First-principles data

Calculations on the Hf_Si–F_i complex in alpha-quartz SiO2 (net spin 1 μB at charge 0 and 0 μB at charge -1, in a metastable form at charge -1) with HSE06 (remark: the carrier changes its orbital on the way; such barriers missed their lab check, and real ones can be far lower) yield a classical capture barrier from the configuration-coordinate curves (electron capture at charge 0) of 1.46 eV, a Marcus capture barrier (electron capture at charge 0) of 2.46 eV and a Marcus capture barrier (hole capture at charge -1) of 0.01 eV.
Calculations on the Cr_La defect in A-type La2O3 (net spin 1 μB at charge +2 and 2 μB at charge +1) with HISS (remark: such barriers missed their lab check, and real ones can be far lower) yield a classical capture barrier from the configuration-coordinate curves (electron capture at charge +2) of 1.87 eV and a Marcus capture barrier (electron capture at charge +2) of 1.81 eV.
Calculations on Be on Ga's site next to a vacancy of As in zinc-blende GaAs in F-43m (net spin 0 μB at charge 0 and 1 μB at charge -1, in a metastable form at charge 0) with HSE06 (remark: one charge is never the lowest (negative U); one vibration describes it poorly; such barriers missed their lab check, and real ones can be far lower) yield a classical capture barrier from the configuration-coordinate curves (electron capture at charge 0) of 0.03 eV and a Marcus capture barrier (electron capture at charge 0) of 0.02 eV.
Calculations on the V_Sb defect in GaSb-I (net spin 0 μB at charge +1 and 1 μB at charge 0) with DD-r2SCAN (remark: one charge is never the lowest (negative U); the carrier changes its orbital on the way; one vibration describes it poorly; from an extrapolated curve; such barriers missed their lab check, and real ones can be far lower) yield a classical capture barrier from the configuration-coordinate curves (electron capture at charge +1) of 0.01 eV.
With HSE06, we obtain for C on Si's site in beta-Si3N4 in P63/m (net spin 1 μB at charge -3 and 0 μB at charge -4) (remark: one charge is never the lowest (negative U); it has rearranged away from the named sites; the same atoms are lower as another defect; an unsure charge correction; such barriers missed their lab check, and real ones can be far lower) a classical capture barrier from the configuration-coordinate curves (electron capture at charge -3) of 0.63 eV, a Marcus capture barrier (electron capture at charge -3) of 0.31 eV and a Marcus capture barrier (hole capture at charge -4) of 1.47 eV.
Calculations on the V_In–V_O complex in cubic In2O3 (on the In site with 6 O neighbours at a mean 2.19 Å, net spin 2 μB at charge +3 and 1 μB at charge +2) with r2SCAN (remark: the same atoms are lower as another defect; one charge would lose its carrier to a band; the host also self-traps holes; such barriers missed their lab check, and real ones can be far lower) yield a classical capture barrier from the configuration-coordinate curves (hole capture at charge +2) of 0.34 eV.
Calculations on the As_In defect in cubic InP in F-43m, cubic (net spin 1 μB at charge +1 and 0 μB at charge 0) with r2SCAN (remark: such barriers missed their lab check, and real ones can be far lower) yield a classical capture barrier from the configuration-coordinate curves (electron capture at charge +1) of 0.07 eV, a Marcus capture barrier (electron capture at charge +1) of 0.07 eV, a classical capture barrier from the configuration-coordinate curves (hole capture at charge 0) of 0.40 eV and a Marcus capture barrier (hole capture at charge 0) of 0.33 eV.
Calculations on a vacancy of Al next to a vacancy of N in wurtzite AlN in P63mc (net spin 0 μB at charge 0 and 1 μB at charge -1) with r2SCAN (remark: a lower electronic state was found; such barriers missed their lab check, and real ones can be far lower) yield a classical capture barrier from the configuration-coordinate curves (electron capture at charge 0) of 0.89 eV and a Marcus capture barrier (electron capture at charge 0) of 0.87 eV.
Calculations on the Ca_Ga defect in β-Ga2O3 in C2/m, monoclinic (on the Ga site with 6 O neighbours at a mean 2.00 Å, net spin 2 μB at charge +1 and 1 μB at charge 0, in a metastable form at charge 0) with DD-r2SCAN (remark: the carrier changes its orbital on the way; the host also self-traps holes; from an extrapolated curve; such barriers missed their lab check, and real ones can be far lower) yield a classical capture barrier from the configuration-coordinate curves (hole capture at charge 0) of 0.00 eV.
Calculations on the V_Ca defect in CaF2 in Fm-3m, cubic (net spin 0 μB at charge 0 and 1 μB at charge -1) with DD-r2SCAN (remark: a lower electronic state was found; one vibration describes it poorly; such barriers missed their lab check, and real ones can be far lower) yield a classical capture barrier from the configuration-coordinate curves (hole capture at charge -1) of 0.14 eV and a Marcus capture barrier (hole capture at charge -1) of 0.17 eV.
Calculations on the Cl_O defect in cuprite (Cu2O) (net spin 1 μB at charge 0 and 0 μB at charge -1, in a metastable form at charge 0) with r2SCAN (remark: it has rearranged away from the named sites; one charge is never the lowest (negative U); from an extrapolated curve; such barriers missed their lab check, and real ones can be far lower) yield a classical capture barrier from the configuration-coordinate curves (hole capture at charge -1) of 0.15 eV.
Calculations on the Sn_Al defect in rhombohedral LaAlO3 in R-3c, rhombohedral (net spin 1 μB at charge 0 and 0 μB at charge -1) with HSE06 (remark: one charge is never the lowest (negative U); from an extrapolated curve; such barriers missed their lab check, and real ones can be far lower) yield a classical capture barrier from the configuration-coordinate curves (electron capture at charge 0) of 0.08 eV, a Marcus capture barrier (electron capture at charge 0) of 0.07 eV and a Marcus capture barrier (hole capture at charge -1) of 1.85 eV.
Calculations on the Cl_Te defect in ZnTe in F-43m, cubic (net spin 1 μB at charge 0 and 0 μB at charge -1) with r2SCAN (remark: one charge is never the lowest (negative U); one vibration describes it poorly; from an extrapolated curve; such barriers missed their lab check, and real ones can be far lower) yield a classical capture barrier from the configuration-coordinate curves (hole capture at charge -1) of 0.35 eV.
With HISS, we obtain for the C_O defect in rock-salt MgO (net spin 1 μB at charge +3 and 2 μB at charge +2, in a metastable form at charge +2) (remark: it has rearranged away from the named sites; one charge is never the lowest (negative U); from an extrapolated curve; such barriers missed their lab check, and real ones can be far lower) a classical capture barrier from the configuration-coordinate curves (electron capture at charge +3) of 0.40 eV.
With HISS, we obtain for the Pt_i defect in sapphire (Al2O3) (net spin 1 μB at charge +3 and 0 μB at charge +2) (remark: the same atoms are lower as another defect; such barriers missed their lab check, and real ones can be far lower) a classical capture barrier from the configuration-coordinate curves (hole capture at charge +2) of 0.54 eV and a Marcus capture barrier (hole capture at charge +2) of 0.39 eV.
Calculations on Ni on Y's site in cubic Y2O3 in Ia-3 (on the Y site with 6 O neighbours at a mean 2.28 Å, net spin 2 μB at charge -1 and 1 μB at charge -2, in a metastable form at charge -1) with HSE06 (remark: one vibration describes it poorly; the host also self-traps holes; from an extrapolated curve; such barriers missed their lab check, and real ones can be far lower) yield a classical capture barrier from the configuration-coordinate curves (hole capture at charge -2) of 2.09 eV.